First-principles data

Q: What does PBEsol ΔSCF on r²SCAN+rVV10 geometries give for an I atom (bonded to Hf, and to Ni and Si of the surface) of intact adsorbed HfI4 on bare (010) surface of NiSi (space group Pnma, b < a and b < c) (adsorption density 0.89 nm⁻²) (remark: not checked against measurements; the thin slab distorts; the surface is metastable, as it has a lower form; partly dissociated, with a bond stretched by over 18%; at best metastable, as a reacted form is lower)?
A: The BE(I 3d5/2) + Φ(adsorbate-free surface) − BE(I 3d5/2, I bonded to Hf in HfI4 gas) is -2.22 eV.